Simulation summary

Measurements on Sb2Te3 (R-3m) find a formation enthalpy of -56.5 kJ/mol (rhombohedral, 298 K). With PBE+D3(BJ), we obtain for antimony(III) telluride in R-3m an enthalpy of formation of -0.1 eV/atom.
With PET-OMat-S+D3(BJ) (machine-learned potential), we obtain for Ga2SbAs in P3m1 (P3m1 atomic arrangement with 38% mixed pairs) an enthalpy of formation of -0.2 eV/atom.
Calculations on ZrWSi4 in C2/m with PET-MAD-S 1.6 (machine-learned potential) yield an enthalpy of formation of -0.3 eV/atom.
With DFT (PBE), we obtain for Cs2NiAs2 in Cmcm an enthalpy of formation of -0.4 eV/atom.
When CdGa2O4 (Fd-3m) is measured, the formation enthalpy is -324.1 kcal/mol (298 K). Calculations on cadmium gallate spinel with DFT-LDA (remark: doubtful: it includes the strain energy of another functional's geometry) yield an enthalpy of formation of -1.9 eV/atom.
With DFT (PBE), we obtain for In2GaAlO6 in R3 an enthalpy of formation of -1.9 eV/atom.
With PET-OMat-S (machine-learned potential), we obtain for Ba2AlNbSe6 in P4/mmm an enthalpy of formation of -1.1 eV/atom.
Calculations on Pd2GeSi in Pmc21 with SevenNet-0 (machine-learned potential) yield an enthalpy of formation of -0.5 eV/atom.
Calculations on Hf2Mo3N5 in R-3m with DFT (PBE) (remark: doubtful: it includes the strain energy of another functional's geometry) yield an enthalpy of formation of -0.9 eV/atom.
Calculations on LiGaF4 in R-3m with PET-MAD-S 1.6+D3(BJ) (machine-learned potential) yield an enthalpy of formation of -2.8 eV/atom.
With DFT-LDA, we obtain for Ge3Si in P3m1 an enthalpy of formation of 0.0 eV/atom.
With PBE+D3(BJ), we obtain for Se3As2S11 in P-1 an enthalpy of formation of 0.2 eV/atom.
With PBE+D3(BJ), we obtain for AgAuI2 in P3m1 an enthalpy of formation of -0.2 eV/atom.
With PET-OMAD-S (machine-learned potential), we obtain for Cu2ZnHfS4 in I-4 an enthalpy of formation of -0.8 eV/atom.
Calculations on ScB7N8 in P-6m2 with PBE+D3(BJ) yield an enthalpy of formation of -0.3 eV/atom.
With r2SCAN meta-GGA, we obtain for SnGeSeTe in R3m (remark: doubtful: it includes the strain energy of another functional's geometry) an enthalpy of formation of -0.2 eV/atom.
Calculations on Ag3GaO3 in R32 with SevenNet-0 (machine-learned potential) yield an enthalpy of formation of -0.5 eV/atom.
Calculations on PdCo2 in P63/mmc with DFT (PBEsol) yield an enthalpy of formation of 0.2 eV/atom.
With r2SCAN meta-GGA, we obtain for Mo3C in Pnma an enthalpy of formation of 0.0 eV/atom.
Calculations on Mo2Rh3 in P-3m1 with DFT (PBE) (remark: doubtful: it includes the strain energy of another functional's geometry) yield an enthalpy of formation of 0.1 eV/atom.
Calculations on ScB3N4 in P-6m2 with DFT-LDA (remark: doubtful: it includes the strain energy of another functional's geometry) yield an enthalpy of formation of -0.1 eV/atom.
With r2SCAN meta-GGA, we obtain for FePt2Ni in P4/mmm (remark: doubtful: it includes the strain energy of another functional's geometry) an enthalpy of formation of -0.3 eV/atom.
With PET-MAD-S 1.6 (machine-learned potential), we obtain for NbMo3N4 in P2/m an enthalpy of formation of -0.7 eV/atom.
With WC, we obtain for La2RuAlO6 in Fm-3m (remark: doubtful: it includes the strain energy of another functional's geometry) an enthalpy of formation of -2.8 eV/atom.